Simulation summary

Crystal; Symmetry; Theory; Remark; Excess enthalpy over a mechanical mixture of I4̄2d CuGaSe₂ and I4̄2d CuGaS₂ [meV/atom]
monoclinic Cu₂Ga₂SeS₃; C2; B3LYP; doubtful: it includes the strain energy of another functional's geometry; 6.262